DFT-r2SCAN gives an O vacancy near the interface of m-HfO₂(001) on a-SiO₂ (6.2 Å deep in the a-SiO₂ layer measured from interface 2, bonded to 2 Si) (remark: one site in one model; a metastable level in HSE06; includes a wider rearrangement of the stack; not converged with the cell's size; the same calculation in HSE06 missed its lab check) a defect level (+2/+1) measured from the valence band edge of monoclinic HfO₂ of 2.40 eV.